First-principles data

| Crystal | Case | Functional | Result |
|---|---|---|---|
| Ru(tmm)(CO)3 adsorbed on Al-terminated RuAl(100) precovered with 1.9 tmm per nm² | 1.61 nm² cell, tmm: trimethylenemethane | rev-vdW-DF2 | minimum adsorbate–surface C–Al distance 2.04 Å; minimum adsorbate–surface O–Al distance 2.05 Å; longest Ru–C bond in the adsorbed species 2.29 Å; longest C–C bond in the adsorbed species 1.50 Å; longest C–O bond in the adsorbed species 1.20 Å |
| Al(C2H5)3Cl adsorbed on the Al/Ni termination of NiAl(110) | - | rev-vdW-DF2 | minimum adsorbate–surface C–Al distance 2.10 Å; minimum adsorbate–surface Cl–Al distance 2.52 Å; longest Al–C bond in the adsorbed species 2.33 Å; longest C–C bond in the adsorbed species 1.54 Å; Al–Cl bond length in the adsorbate 2.29 Å |